| Crystal | System | Functional | Remark | Electron injection barrier at the electrode from which the polarization points away [eV] | n-type SBH (polarization into the interface) [eV] | EF − EV at the interface that the polarisation points away from [eV] | Hole barrier height for polarization directed toward the interface [eV] |
|---|---|---|---|---|---|---|---|
| short-circuited SrRuO₃/BaTiO₃/SrRuO₃ (001) capacitor with a tetragonal P4mm film and RuO₂-terminated electrodes | single-domain BaO-terminated slab, 17 cation layers thick, cubic perovskite SrRuO₃ constrained to the slab's in-plane lattice, abrupt contacts | RPBE on r2SCAN+rVV10 geometries | the same calculation in HSE06 missed its lab check; sensitive to spin; a band edge may be pinned at the Fermi level | 0.86 | 0.15 | 1.03 | 1.73 |
| short-circuited W(110)/Hf₀.₅Zr₀.₅O₂(001)/W(110) capacitor with a polar Pca2_1 film | 8 cation layers thick, ordered alloy, bcc W strained to match the film, abrupt interfaces, single domain, polarization relative to cubic fluorite, 1/2 extra H per outermost cation at the top interface, P pointing away from that interface | RPBE on r2SCAN+rVV10 geometries | the same calculation in HSE06 missed its lab check | 1.63 | 1.70 | 2.53 | 2.46 |
| zero-bias (short-circuit) wurtzite Al₀.₆₇Sc₀.₃₃N(0001) capacitor with two SrO-terminated SrMoO₃(001) contacts | 8 cation planes thick, ordered alloy with zigzag chains of the rarer cation, cubic perovskite SrMoO3 strained to fit the film, abrupt single-domain model | RPBE on r2SCAN+rVV10 geometries | the same calculation in HSE06 missed its lab check; an electrode reconstructed; sensitive to spin; carriers spilled into the film in r2SCAN+rVV10, so barriers and fields reflect a pinned band edge, not the interface | 1.66 | -0.83 | 0.27 | 2.76 |
| KNbO₃(001) thin-film capacitor (polar tetragonal P4mm phase) with Ir-terminated IrAl(001) electrodes at zero bias (short circuit) | 17 cation-containing layers, KO facing the electrodes, IrAl of CsCl type strained into registry with the film, atomically abrupt, monodomain | r2SCAN+rVV10 | the same calculation in HSE06 missed its lab check; the electrode is strained by up to 6.1%; sensitive to the k-mesh; carriers spilled into the film in r2SCAN+rVV10, so barriers and fields reflect a pinned band edge, not the interface | 0.51 | -0.30 | 1.47 | 2.27 |
| Rh(111)/wz-AlN(0001)/Rh(111) heterostructure under short-circuit conditions | single-domain film of 8 cation layers, abrupt interfaces, fcc-Rh coherently strained to the film | HSE06 band edges on the r2SCAN+rVV10 line-up | this method missed its lab check | 3.49 | 3.41 | 2.18 | 2.26 |
| a shorted capacitor of tetragonal (P4mm) PbTiO3 (001) between SrO-ended SrRuO3(001) electrodes | 21 cation planes thick, ending in TiO2, cubic perovskite SrRuO3 strained to fit the film, abrupt single-domain model | PBEsol on r2SCAN+rVV10 geometries | the same calculation in HSE06 missed its lab check; sensitive to spin; carriers spilled into the film in r2SCAN+rVV10, so barriers and fields reflect a pinned band edge, not the interface | 1.23 | -0.23 | 0.36 | 1.83 |
| short-circuited Pt/PbTiO₃/Pt heterostructure (tetragonal P4mm film, all layers (001)-oriented) | 17 cation planes thick, ending in PbO, fcc Pt strained to fit the film, abrupt single-domain model | r2SCAN+rVV10 | the same calculation in HSE06 missed its lab check | 1.31 | 0.91 | 0.73 | 1.14 |
| shorted metal-ferroelectric-metal structure of Pca2_1 Hf₀.₅Zr₀.₅O₂(001) with Ta-terminated TaC(111) as top and bottom electrodes | thickness: 8 cation planes, alloy: ordered, electrodes: TaC (B1) strained to the film, model: abrupt single-domain, P reference: cubic fluorite | spin-polarized r2SCAN+rVV10 on geometries relaxed without spin | the same calculation in HSE06 missed its lab check | 1.07 | 1.67 | 3.56 | 2.96 |
| short-circuited Ag/PbTiO₃/Ag heterostructure (tetragonal P4mm film, all layers (001)-oriented) | 17 cation planes thick, ending in TiO2, fcc Ag strained to fit the film, abrupt single-domain model | spin-polarized r2SCAN+rVV10 on geometries relaxed without spin | the same calculation in HSE06 missed its lab check; the electrode is strained by up to 5.0%; carriers spilled into the film in r2SCAN+rVV10, so barriers and fields reflect a pinned band edge, not the interface | 0.68 | -0.48 | 1.26 | 2.42 |
| shorted metal-ferroelectric-metal structure of Pca2_1 HfO₂(001) with B-terminated ZrB₂(0001) as top and bottom electrodes | 8 cation layers thick, AlB₂-type ZrB₂ strained to match the film, abrupt interfaces, single domain, polarization referenced to cubic fluorite | HSE06 band edges on the r2SCAN+rVV10 line-up | this method missed its lab check | 2.87 | 3.60 | 3.38 | 2.65 |
| slab of Pca2_1 Hf₀.₅Zr₀.₅O₂(001) in contact on both sides with the (001) surface of short-circuited molybdenum electrodes | film: 8 cation layers, ordered alloy, single domain, electrodes: BCC Mo strained to film, interfaces: abrupt, polarization reference: cubic fluorite | TASK on r2SCAN+rVV10 geometries | the same calculation in HSE06 missed its lab check; the electrode is strained by up to 5.6% | 1.77 | 2.10 | 3.56 | 3.24 |
| Al(111)/wz-Al₀.₆₇Sc₀.₃₃N(0001)/Al(111) heterostructure under short-circuit conditions | MFM stack with abrupt interfaces, single-domain FE of 6 cation layers, lower-fraction cation in ordered zigzag chains, FCC aluminum strained to the FE lattice | RPBE on r2SCAN+rVV10 geometries | the same calculation in HSE06 missed its lab check; the film is so thin that its interfaces distort its middle; an electrode reconstructed | 0.80 | 0.98 | 2.12 | 1.94 |
| shorted metal-ferroelectric-metal structure of Pca2_1 Hf₀.₅Zr₀.₅O₂(001) with N-terminated NbN(111) as top and bottom electrodes | thickness: 8 cation planes, alloy: ordered, electrodes: NbN (B1) strained to the film, model: abrupt single-domain, P reference: cubic fluorite | PBEsol on r2SCAN+rVV10 geometries | the same calculation in HSE06 missed its lab check; an electrode reconstructed | 1.82 | 3.10 | 2.30 | 1.02 |
| wurtzite-phase GaN(0001) film with top and bottom RuAl(110) electrodes shorted together | tFE = 8 cation layers, RuAl (CsCl type) strained to match the FE, single domain, abrupt metal/FE interfaces | HSE06 band edges on the r2SCAN+rVV10 line-up | this method missed its lab check; the electrode is strained by up to 7.6%; in GaN, electron barriers came out too high and hole barriers too low | 1.26 | 1.66 | 2.00 | 1.59 |
| Pt(111)/wz-GaN(0001)/Pt(111) heterostructure under short-circuit conditions | single-domain film of 8 cation layers, abrupt interfaces, fcc-Pt coherently strained to the film | PBEsol in Quantum ESPRESSO on r2SCAN+rVV10 geometries | the same calculation in HSE06 missed its lab check; in GaN, electron barriers came out too high and hole barriers too low | 1.15 | 1.22 | 0.78 | 0.71 |
| Mo(110)/wz-Al₀.₆₇Sc₀.₃₃N(0001)/Mo(110) heterostructure under short-circuit conditions | 10 cation layers thick, ordered alloy with zigzag minority-cation chains, bcc Mo strained to match the film, abrupt interfaces, single domain | PBEsol on r2SCAN+rVV10 geometries | the same calculation in HSE06 missed its lab check | 0.80 | 1.17 | 2.04 | 1.68 |
| short-circuited Ir/KNbO₃/Ir heterostructure (tetragonal P4mm film, all layers (001)-oriented) | 17 cation planes thick, ending in NbO2, fcc Ir strained to fit the film, abrupt single-domain model | PBEsol with a finer k-mesh on r2SCAN+rVV10 geometries | the same calculation in HSE06 missed its lab check; sensitive to the k-mesh; carriers spilled into the film in r2SCAN+rVV10, so barriers and fields reflect a pinned band edge, not the interface | 0.14 | -0.38 | 1.40 | 1.93 |
| short-circuited Ru(0001)/Hf₀.₅Zr₀.₅O₂(111)/Ru(0001) capacitor with a polar Pca2_1 film | 6 cation planes thick, ordered alloy, hcp Ru strained to fit the film, abrupt single-domain model, polarization counted from cubic fluorite, with W in place of all the outermost cations and 1 O added for each outermost cation at its top interface, polarized toward the top interface | r2SCAN+rVV10 | the same calculation in HSE06 missed its lab check; the film became distorted at an interface | 1.78 | 1.37 | 2.88 | 3.29 |
| shorted parallel-plate capacitor made of (0001)-oriented WZ AlN and (111)-oriented, titanium-terminated TiN electrodes | 8-cation-layer monodomain film, abrupt interfaces, NaCl-type TiN strained to match | TASK on r2SCAN+rVV10 geometries | the same calculation in HSE06 missed its lab check; sensitive to spin | 2.73 | 3.25 | 3.29 | 2.77 |
| Pt(111)/wz-Al₀.₆₇Sc₀.₃₃N(0001)/Pt(111) heterostructure under short-circuit conditions | 8 cation planes thick, ordered alloy with zigzag chains of the rarer cation, fcc Pt strained to fit the film, abrupt single-domain model, with Al in place of all the outermost cations at its top interface, polarized away from the top interface | spin-polarized r2SCAN+rVV10 on geometries relaxed without spin | the same calculation in HSE06 missed its lab check | 1.96 | 2.18 | 1.35 | 1.14 |
| short-circuited Au/BaTiO₃/Au heterostructure (tetragonal P4mm film, all layers (001)-oriented) | 17 cation planes thick, ending in TiO2, fcc Au strained to fit the film, abrupt single-domain model | LDA on r2SCAN+rVV10 geometries | the same calculation in HSE06 missed its lab check; sensitive to the k-mesh; carriers spilled into the film in r2SCAN+rVV10, so barriers and fields reflect a pinned band edge, not the interface | -0.13 | -0.27 | 1.88 | 2.02 |
| short-circuited Ir(110)/Hf₀.₅Zr₀.₅O₂(001)/Ir(110) capacitor with a polar Pca2_1 film | tFE = 8 cation layers, ordered alloy, Ir (FCC) strained to match the FE, single domain, abrupt metal/FE interfaces, P = 0 for cubic fluorite | PBEsol on r2SCAN+rVV10 geometries | the same calculation in HSE06 missed its lab check | 1.97 | 2.06 | 2.07 | 1.98 |